Calculated properties

At the RPBE ΔSCF on r2SCAN+rVV10 geometries level, a Ti atom (in C9H21O3Ti; bonded to 3 O, and to N of the surface) of the adsorbed product of the step Ti(OiPr)4 → Ti(OiPr)3* + OiPr* on clean TiN(100) slab (adsorbed at a surface density of 0.86 × 10¹⁴ per cm²) (remark: not checked against measurements; not fully relaxed in its magnetic state; the product may have lower forms; less sure for a transition metal in a compound) shows a core-level Ti 2p3/2 binding-energy shift (relative to Ti bonded to 4 O in gaseous Ti(OiPr)4, after adding the adsorbate-free surface's work function) of -4.59 eV.
At the HSE06 ΔSCF on r2SCAN+rVV10 geometries level, a surface Ti atom (bonded to 5 O, and to Br of the adsorbate; 0.8 Å below the adsorbate-free surface's top heavy atom) beside intact adsorbed HBr on bare anatase-phase TiO2 (101) substrate (adsorbed at a surface density of 0.86 × 10¹⁴ per cm²) (remark: its lab check passed, but had no case like this; at best metastable, as a reacted form is lower; less sure for a transition metal in a compound) shows a Ti 2p3/2 core-level shift with respect to the substrate line of -0.13 eV.
At the RPBE ΔSCF on r2SCAN+rVV10 geometries level, a surface Ti atom (bonded to H and 8 Si, and to Si of the adsorbate; 0.1 Å below the adsorbate-free surface's top heavy atom) beside intact adsorbed SiH2(NHtBu)2 on bare C54-TiSi2(001) (coverage 0.64 per nm²) (remark: its lab check passed, but had no case like this; the thin slab distorts; the surface is metastable, as it has a lower form; at best metastable, as a reacted form is lower) shows a Ti 2p3/2 core-level shift with respect to the substrate line of 0.38 eV.